V2Mo2O11 (space group R-3m) was studied in r²SCAN+U, of the electrons alone, at long wavelengths, where its Δn equals 0.302 and its refr. index equals 2.559. Within HSE06, ordered Hf0.3Ti0.7O2 (space group P2/c) is found to have a high-frequency dielectric constant ε_∞ of 5.29, a lowest optical phonon frequency ω_opt(Γ) of 48 cm-1 and an ω_max(Γ) with LO–TO splitting of 873 cm-1.